Simulation summary

Task: estimate the r2SCAN+rVV10 result for a free-standing ZrO2 slab (parent phase: polar orthorhombic Pca21, orientation: (100), cation layers: 6) (spontaneous polarization along c, 1×2 cell, bare surfaces, co-doped with 1 Al (on Zr) and 1 F (on O) per 51 Å², dopants in the subsurface (second) cation plane) (remark: not checked against measurements).
Answer: mean effective coordination number (ECoN) of Al 4.9, average Al bond length 1.841 Å, average q_Bader(Al) 2.51 e, ⟨CN⟩(F–cation) 3, average F bond length 2.210 Å and average q_Bader(F) -0.86 e